Computed values

Crystal; Symmetry; Case; Theory; DOS within ~0.2 eV of E_F [states/eV per atom]; Degree of spin polarisation around E_F [%]; Highest spin moment of any atom [Bohr magnetons]; Strain energy E_s [meV atom⁻¹]; Uniaxial stress σ (positive in tension) [GPa]
GaInMn₆C₂; Fm3̄m; uniaxial [001] strain of +2%, laterally clamped; HISS; 0.125; 72.70; 4.052; 3.702; 3.775